Simulation summary

Formula	System	Method	Remark	Barrier to diffuse 10 Å from its lowest-energy site [eV]
an extra Ru atom in amorphous As2Se3	charge 0, mean over cells	r²SCAN+rVV10 on r²SCAN geometries	not checked against measurements; a learned potential made the glass; the guest binds to a flaw of the glass in some cells; a lower path may be missing	2.59